Computed values

crystal, method, remark, minimum energy thermochemically required for the reaction at 0 K [eV]
the gas-phase ion-pair formation e⁻ + GeCl2(OH)2 → GeCl2(OH)⁺ + OH⁻ + e⁻, r2SCAN-D4//ωB97X-D3(BJ), not checked against measurements, 10.79